Computed values

r²SCAN+U run on Ba2Sr5V2O11 (I4/mmm, no. 139) finished: magnetic moment per atom = 0.0 μB/atom
r2SCAN run on Mn5FeC3 (Pmn2_1, no. 31) finished: magnetic moment per atom = 1.7 μB/atom
HSEsol run on Cd4Br3Cl5 (P-3m1, no. 164) finished: magnetic moment per atom = 0.0 μB/atom
r²SCAN+rVV10 run on chromium(VI) oxide (R3, no. 146) finished: magnetic moment per atom = 0.0 μB/atom
r²SCAN+rVV10 run on sodium tetrafluoroaurate (I4/mcm, no. 140) finished: magnetic moment per atom = 0.0 μB/atom
PBE run on BaMg2 (I41/amd) finished: magnetic moment per atom = 0.0 μB/atom
r²SCAN+U run on VHPO4 (Cmcm) finished: magnetic moment per atom = 0.0 μB/atom
PBEsol run on LiRhSe2 (R3m, no. 160) finished: magnetic moment per atom = 0.0 μB/atom
r²SCAN+rVV10 run on Tl5O2I (P21/m) finished: magnetic moment per atom = 0.0 μB/atom
PBE run on Cr3N2 (I4/mmm, no. 139) finished: magnetic moment per atom = 0.0 μB/atom
r2SCAN run on ScVNi2Sn2 (P-4m2, no. 115) finished: magnetic moment per atom = 0.0 μB/atom
PBE run on MnHf2O6 (P42/mnm) finished: magnetic moment per atom = 0.0 μB/atom
r²SCAN+rVV10 run on Lu2HO2F (P4_2mc, no. 105) finished: magnetic moment per atom = 0.0 μB/atom
r2SCAN run on LaNi9Si2 (I4_1/amd, no. 141) finished: magnetic moment per atom = 0.0 μB/atom
r²SCAN+U run on strontium manganate(VI) (P2_1/c, no. 14) (remark: the magnetic order is undecided) finished: magnetic moment per atom = 0.2 μB/atom
r2SCAN run on LaB2N3 (Cm) finished: magnetic moment per atom = 0.0 μB/atom
r²SCAN+rVV10 run on HgPdF6 (R-3, no. 148) finished: magnetic moment per atom = 0.0 μB/atom
PBE run on Rb2LiLuCl6 (Fm-3m, no. 225) finished: magnetic moment per atom = 0.0 μB/atom
r2SCAN run on Si5TeO12 (C2, no. 5) finished: magnetic moment per atom = 0.0 μB/atom
PBE run on K3LiSiS4 (C2, no. 5) finished: magnetic moment per atom = 0.0 μB/atom
r2SCAN run on α-lanthanum dicarbide finished: magnetic moment per atom = 0.0 μB/atom
r²SCAN+rVV10 run on Be2VN3 (P-3m1, no. 164) finished: magnetic moment per atom = 0.0 μB/atom
HSEsol run on Cs2TiI2Br4 (I4/mmm, no. 139) finished: magnetic moment per atom = 0.0 μB/atom
r2SCAN run on BaPa2O6 (P-3m1, no. 164) finished: magnetic moment per atom = 0.0 μB/atom
r2SCAN run on Rb2Fe5O8 (C2) finished: magnetic moment per atom = 0.3 μB/atom
r²SCAN+U run on Mn3ReO6 (P1, no. 1) finished: magnetic moment per atom = 0.0 μB/atom
r2SCAN run on Hf2Ni3Be (P63/mmc) finished: magnetic moment per atom = 0.0 μB/atom
r²SCANh run on chromium difluoride (Pbca, no. 61) finished: magnetic moment per atom = 1.3 μB/atom
r2SCAN run on Ti2SbP (P6_3/mmc, no. 194) finished: magnetic moment per atom = 0.0 μB/atom
r2SCAN run on CaFeOS (P63mc) finished: magnetic moment per atom = 0.0 μB/atom
r2SCAN run on Hf2Zr2In (I4/mmm, no. 139) finished: magnetic moment per atom = 0.0 μB/atom
r²SCAN+U run on lithium manganate (Pmn2_1, no. 31) finished: magnetic moment per atom = 1.0 μB/atom